First-principles data

Ba$_2$TiZrO$_6$ (space group No. 123) ([100] axis strained uniaxially by -1%) was studied in LAK, where its mean electron mass equals 0.69 electron masses.